Computed values

crystal	space group	theory	largest atomic moment [μB]	magnetisation [T]	lead of parallel spins over the best other order [meV per magnetic atom]
Mg₅Co₂Ti₇N₁₄	C2/m, no. 12	DFT-r2SCAN	2.45	0.00	-61